Computed values

optB88-vdW//rev-vdW-DF2 gives *CH$_{3}$CH(CH$_{3}$)OH → *CH$_{3}$C(CH$_{3}$)OH + *H on CH$_{2}$CHCHCH$_{2}$*-precovered Ru(0001), 2.0 CH$_{2}$CHCHCH$_{2}$* nm⁻² (surface cell area 1.02 nm²) (remark: the same calculation in rev-vdW-DF2 missed its lab check on clean surfaces' barriers; any barrier to entering the layer is left out) an apparent activation energy relative to the gas-phase reactant of 0.19 eV.

r2SCAN+rVV10//rev-vdW-DF2 predicts that MoOCl$_{4}$* → MoOCl$_{3}$* + Cl* on Mo(321) precovered with 10.8 O/nm² (surface cell area 1.11 nm²) (remark: the same calculation in rev-vdW-DF2 missed its lab check on clean surfaces' barriers; the barrier may be too high, as the path starts above the reactants' lowest state; the layer rearranges into a higher form than its reference, and a lower one may exist; any barrier to entering the layer is left out) has an apparent activation energy relative to the gas-phase reactant of -2.98 eV.